Computed values

## monoclinic HfO2 [P21/c], interstitial W, charge +2
r2SCAN results
remark: such values missed their lab check, which had only other elements; the frozen core may make Hf's shifts 10 to 20% too large
initial-state Hf 4f BE shift vs. pristine bulk (one atom, 3.4 Å from defect center): 0.51 eV